Crystal  Symmetry  Theory  Remark  Magnetic moment [μB/atom]
tetragonal ZnHf2  I4/mmm  DFT-r2SCAN  -  0.00
HgWN2  P63/mmc  DFT-r2SCAN  -  0.00
orthorhombic HgCu2Nd2  Cmmm  DFT-r2SCAN  4f moments left out  0.00
orthorhombic La2SiP  Cmcm  r²SCAN+rVV10  -  0.00
trigonal ordered Mg0.125Cd0.875O  P3m1  DFT-HSE06  -  0.00
trigonal beryllium arsenide  P-3m1  r²SCANh  -  0.00
monoclinic UBa2N3  C2/c  DFT-r2SCAN  the magnetic order is undecided  0.00
orthorhombic HfAsTe  Immm  DFT-r2SCAN  -  0.00